First-principles data

[DD-RSH-CAM] BaAgAs [P63/mmc], Ag on Ba's site: acceptor ionization energy (0/-) = 0.00 eV, (0/-) charge transition level below the CBM = 0.70 eV
[HSE06 hybrid DFT] Ta6O13(TeO3)2 [P63/m], C atom occupying an O lattice site, 12i position, fractional coordinates 0.06, 0.63, 0.56 (remark: further charges may be stable): (4+/2+) charge transition level above the VBM = 2.39 eV, (4+/2+) charge transition level below the CBM = 1.95 eV, (2+/2-) charge transition level above the VBM = 2.55 eV, (2+/2-) charge transition level below the CBM = 1.78 eV